- (2×1) Ge(100) with F on every dimer atom, one each, etch step (*Ge)2(*GeF)GeF + F(g) → (*Ge)2GeF2 + *GeF• (F• breaking the Ge-Ge dimer bond), 1.28 nm² surface cell: r²SCAN+rVV10 equilibrium length of the newly formed Ge-F bond in the optimized product structure 1.76 Å